DFT results

PtLiSi (F-43m) / PBEsol (remark: without LO-TO splitting) / highest Γ-point phonon frequency 433 cm⁻¹
ordered Ge0.125Si0.875 (P-43m), -2.4% (001) biaxial strain / Tersoff (force field) / energy relative to the unstrained structure 10.69 meV atom⁻¹ / mean in-plane stress σ∥ (positive = tensile) -3.554 GPa
ordered HfS1.5Se0.5 (P3m1) / SevenNet-l3i5+D3(BJ) (machine-learned potential) / formation energy -1.61 eV atom⁻¹
HfZr3Si4 (Pm) / LDA (remark: doubtful: it includes the strain energy of another functional's geometry) / formation energy -0.99 eV atom⁻¹